First-principles data

crystal	system	theory	remark	dissociation energy at 0 K [eV]
gas-phase dissociation TiCl3(OPh) → TiCl3 + OPh	-	r2SCAN-D4//ωB97X-D3(BJ)	not checked against measurements	3.43
cleavage of the HfF(OH)2–OH bond in gas-phase HfF(OH)3	-	r2SCAN-D4//ωB97X-D3(BJ)	not checked against measurements	5.55
the gas-phase dissociation TeBr3 → TeBr2 + Br	-	CCSD(T)//ωB97X-D3(BJ)	not checked against measurements	0.98
gas-phase dissociation MoMeCl → MoMe + Cl	-	CCSD(T)//ωB97X-D3(BJ)	not checked against measurements	4.00
gas-phase dissociation EtCHO → CH3CHCHO + H	parent molecule: propanal	ωB97M-V//ωB97X-D3(BJ)	not checked against measurements	3.77
the gas-phase dissociation PdOBr → PdO + Br	-	PBE0-D3(BJ)//ωB97X-D3(BJ)	not checked against measurements	2.64
gas-phase dissociation C6H5F → C6H4F (SMILES Fc1[c]cccc1) + H	parent molecule: fluorobenzene	r2SCAN-D4//ωB97X-D3(BJ)	not checked against measurements	4.68
gas-phase dissociation Ga(iPr)3 → Ga(iPr)2 + iPr	-	PBE0-D3(BJ)//ωB97X-D3(BJ)	not checked against measurements	2.60
gas-phase dissociation ZrCp(NMe2)2 → Zr(NMe2)2 + Cp	-	r2SCAN-D4//ωB97X-D3(BJ)	not checked against measurements; a ground state's spin is unsure	4.26
gas-phase dissociation BCl(OiPr) → B(OiPr) + Cl	-	CCSD(T)//ωB97X-D3(BJ)	not checked against measurements	3.05
gas-phase dissociation SiMe3(OtBu) → SiMe3 + OtBu	-	PBE0-D3(BJ)//ωB97X-D3(BJ)	not checked against measurements	4.78
cleavage of the AlCl2–NC4H8 bond in gas-phase AlCl2(NC4H8)	ligand: pyrrolidino	r2SCAN-D4//ωB97X-D3(BJ)	not checked against measurements	3.63